Computed values

fourth transition state in the aqueous cleavage of the Ge-N bond of GeF3-NH2 (a cluster model of the oxidised surface of a nitride of Ge) by F⁻, 3 further explicit waters, etchant at 1 mol/L, associative path; at this point: Ge-F forms / ωB97M-V/SMD//B3LYP-D4 / Wiberg bond order (WBO) of the germanium–nitrogen bond to the leaving group 0.56 / central Ge atomic charge (IAO) 1.83 e / leaving N atom charge (IAO) -0.75 e / WBI(Ge–F, forming) 0.08